Simulation summary

1. Bi2Co2NbSc (space group Pmn2_1): r2SCAN + SOC spin splitting of the valence band 19 meV, valence-band spin-splitting coefficient α 0.42 eV Å, spin splitting of the conduction band 9 meV, coefficient α of the linear-in-k spin splitting in the conduction band 0.21 eV Å